Simulation summary

tetragonal KIn9As8Te2 in I-4m2; r²SCAN+rVV10; calculated minimum direct band gap: 0.23 eV
rhombohedral Mg2Ni3Ga in R-3m; r2SCAN; formation energy from the elements: -0.33 eV atom⁻¹
Ag2Hg2TiF18 in P-3, (0001) surface; r²SCAN+rVV10; VBM depth below vacuum (semi-local functional): 10.77 eV; electron affinity (semilocal DFT): 9.08 eV
Cu3Be2Ga3Te8 in P-4, (102) surface; r²SCAN+rVV10; surface energy per unit area: 0.55 J m-2
rhombohedral Ca2Bi12Se7S14 in R-3; r²SCAN+rVV10; mean atomic volume: 26.7 Å^3/atom
CsHf2O3N in Imm2; r2SCAN; formation energy from the elements: -2.85 eV atom⁻¹
Mg3CdTeSe3 in Cm; HSE06; calculated minimum direct band gap: 2.81 eV; calculated band gap in the presence of spin-orbit coupling: 2.64 eV
trigonal Tl3ScIn2Se6 in P-3m1; r²SCAN+rVV10; mean atomic volume: 26.3 Å^3/atom
Ti2O3 in C2/c; r²SCAN+U; calculated minimum direct band gap: 0.88 eV
MoC in I41md; LDA; calculated band gap Eg: 0.00 eV; vs expt.: MoC (NaCl type, Fm-3m): band gap = 0 eV (a metal, no gap)
tetragonal KNaZnSiSe4 in P4/nbm; r²SCAN+rVV10; G: 19 GPa; elastic modulus: 48 GPa
orthorhombic FeCo2Si3 in Pnma; r2SCAN; G: 116 GPa; elastic modulus: 287 GPa
cubic MoCoGa in F-43m; r2SCAN; calculated band gap Eg: 0.07 eV
monoclinic SrLaMgTaO6 in P21; r2SCAN; magnetization M: 0.00 μB per atom
Sc5O4N2 in P-3m1; r2SCAN; magnetization M: 0.00 μB per atom
Mg2ZnP2 in I-42d, (112) surface; r2SCAN (remark: may be polar); surface energy per unit area: 0.74 J m-2
hexagonal La5Si3O13 in P63/m; HSE06; calculated band gap Eg: 0.47 eV
triclinic K5NaLiAl3Ge2O12(111) in P1; r2SCAN; surface energy per unit area: 0.86 J m-2
triclinic Nd15Bi2O4(AsO4)15 in P1; r2SCAN; mean atomic volume: 13.5 Å^3/atom
cubic Mg2Pa2O7 in Fd-3m; r2SCAN; G: 73 GPa; elastic modulus: 191 GPa
orthorhombic TaGaSi(100) in Fdd2; r2SCAN; work function φ: 3.90 eV
hexagonal Zr2SbN2 in P63/mmc; r2SCAN; mean atomic volume: 16.9 Å^3/atom
rhombohedral Sc4Hf3O12 in R3; HSE06; mean atomic volume: 11.5 Å^3/atom
CaCo7Si3 in I4/mmm; r2SCAN; mean atomic volume: 12.7 Å^3/atom